Crystal; Space group; System; Theory; Seebeck coefficient at 600 K (doping 1e+18 per cm³) [μV/K]; Seebeck coefficient at 600 K (doping 1e+19 per cm³) [μV/K]; Seebeck coefficient at 600 K (doping 1e+20 per cm³) [μV/K]; Seebeck coefficient at 600 K (doping 1e+21 per cm³) [μV/K]
BaSc2(SeO3)4; P-1; holes; r2SCAN + spin-orbit coupling; 717; 518; 322; 135